| Compound | System | Method | Remark | Overall activation energy (no ZPE) [eV] |
|---|---|---|---|---|
| outward N diffusion at NiSi(010) (Ni/Si termination) | lattice axes b < a < c, N coverage 10.4 nm⁻² (6 atoms per cell), most weakly bound adatom moved from its most stable site up to 2.15 Å deep to its most stable surface site, other adatoms remaining on the surface | BEEF-vdW on rescaled rev-vdW-DF2 geometries | not checked against measurements; a host atom moved far off its site; metastable, as a structure with a displaced host atom lies lower; a lower route may have been missed; a lower minimum on the inner side makes the barrier from there higher; the saddle leads to a state with a displaced host atom | 0.64 |